Simulation summary

BiF8MgSb (Cm) | PET-MAD-S 1.6+D3(BJ) (machine-learned potential) (remark: doubtful: the cell and its end members may not have kept one structure) | mixing enthalpy with respect to C2/m MgSb2F8 and C2/m MgBi2F8 11.37 meV per atom